{"formula": "W₃Pb", "sg": "Pm3̄n", "xc": "PBEsol", "reflectivity at 589 nm [%]": 56.42, "refractive index at a wavelength of 589 nm": 4.591, "refractive index at a wavelength of 193 nm": 2.106, "imaginary part of the refractive index at 193 nm": 2.403}
{"formula": "Cs₂SnCl₄I₂", "sg": "I4/mmm", "xc": "revTPSS", "reflectivity at 589 nm [%]": 12.26, "refractive index at a wavelength of 589 nm": 2.075, "imaginary part of the refractive index at 589 nm": 0.070, "refractive index at a wavelength of 193 nm": 2.152, "imaginary part of the refractive index at 193 nm": 0.726}
{"formula": "Hf₂Ir₂Co₂InGa", "sg": "P4̄m2", "xc": "r2SCAN", "reflectivity at 589 nm [%]": 44.33, "refractive index at a wavelength of 589 nm": 4.468, "imaginary part of the refractive index at 589 nm": 1.485, "refractive index at a wavelength of 193 nm": 1.764, "imaginary part of the refractive index at 193 nm": 2.477}
{"formula": "TaNi₆Cd", "sg": "P4/mmm", "case": "-3% biaxial (001) strain at constant perpendicular cell length", "xc": "r2SCAN", "reflectivity at 589 nm [%]": 68.75, "refractive index at a wavelength of 589 nm": 2.774, "imaginary part of the refractive index at 589 nm": 4.611, "refractive index at a wavelength of 193 nm": 1.269, "imaginary part of the refractive index at 193 nm": 2.057}
{"formula": "Al₆N₂P₃As", "sg": "P3m1", "case": "under 2 GPa", "xc": "PBEsol", "reflectivity at 589 nm [%]": 26.93, "refractive index at a wavelength of 589 nm": 3.152, "imaginary part of the refractive index at 589 nm": 0.126, "refractive index at a wavelength of 193 nm": 1.781, "imaginary part of the refractive index at 193 nm": 2.542}
{"formula": "ordered Sn₀.₅Si₀.₅C₃", "sg": "Amm2", "case": "uniaxial strain ε = -1% along [010]", "xc": "mBEEF", "remark": "doubtful: the k-mesh, or the interpolation on it, may be too coarse", "reflectivity at 589 nm [%]": 16.64, "refractive index at a wavelength of 589 nm": 1.581, "imaginary part of the refractive index at 589 nm": 0.962}
{"formula": "TiRuNi₂Si₅", "sg": "P3m1", "xc": "PBEsol", "reflectivity at 589 nm [%]": 53.16, "refractive index at a wavelength of 589 nm": 3.715, "imaginary part of the refractive index at 589 nm": 3.081, "refractive index at a wavelength of 193 nm": 1.732, "imaginary part of the refractive index at 193 nm": 2.651}
{"formula": "LaReIn₅", "sg": "P4/mmm", "xc": "r2SCAN", "reflectivity at 589 nm [%]": 50.36, "refractive index at a wavelength of 589 nm": 3.596, "imaginary part of the refractive index at 589 nm": 2.802, "refractive index at a wavelength of 193 nm": 1.078, "imaginary part of the refractive index at 193 nm": 2.523}